Calculated properties

Compound	Symmetry	System	Theory	Remark	E$_{a}$(D$_{f}$.u., ∥ c, 300 °C) for net transport of whole formula units, non-tracer [eV]	log10 of the mass-transport (not tracer) diffusion coefficient of whole formula units in cm²/s at 100 °C along the c axis	log10 of the mass-transport (not tracer) diffusion coefficient of whole formula units in cm²/s at 300 °C along the c axis	log10 of the mass-transport (not tracer) diffusion coefficient of whole formula units in cm²/s at 400 °C along the c axis
yttrium monosilicide	Cmcm, No. 63	Y-rich by 0.2 at.%	RPBE + transition-state theory with r2SCAN vibrations	the same calculation in r2SCAN missed its lab check on diffusion in compounds; a lower path may exist	2.27	-33.9	-23.1	-20.2